Calculated properties

- Zr_Ti substitutional defect in amorphous Ti₃₅Al₁₅N₅₀, unweighted average over sites: PBEsol on r2SCAN geometries (remark: not checked against measurements; a learned potential made the glass) site-substitution energy against elemental bulk Zr and Ti -0.03 eV
- Al₇BN₈ in Cm, cobalt at an interstitial site, ordered alloy: DD-RSH-CAM (remark: a lower state may be missing; less sure for a partly filled d or f shell; this method missed its lab check) trap level Et − Ev (+2/+1) 2.00 eV, trap depth Ec − Et (+2/+1) 3.90 eV, trap level Et − Ev (+1/0) 4.06 eV, trap depth Ec − Et (+1/0) 1.83 eV